crystal	space group	system	method	electronic DOS in a window of about ±0.4 eV centered on the Fermi energy [states/eV per atom]
Pt₇Al	Fm3̄m	germanium replacing aluminum, 1 of 4 replaced	optB86b-vdW	0.984
Sc4Hf3ZrN8	R-3m	-	HISS	0.183